DFT results

We ran transition-state theory on HSE06-D3(BJ)//r2SCAN+rVV10 on the reaction Ga(CH3)3(g) → Ga(CH3)2* + CH3* (dissociative adsorption; Ga(CH3)2 goes to the N atom and CH3 to the Ga atom) at two bonded surface atoms (bare Ga and bare N) on clean GaN(10-10), with one Mg atom in the nearest like top site that isn't bonded to the site (1.32 nm² cell) (remark: r2SCAN+rVV10 missed its lab check on barriers; a lower path may exist) and found that its log₁₀ of the first-order rate constant for reaction from the adsorbed state, in s⁻¹, at 700 °C is 12.4, its log₁₀ of the first-order rate constant for reaction from the adsorbed state, in s⁻¹, at 900 °C is 12.5 and its log₁₀ of the first-order rate constant for reaction from the adsorbed state, in s⁻¹, at 1100 °C is 12.5.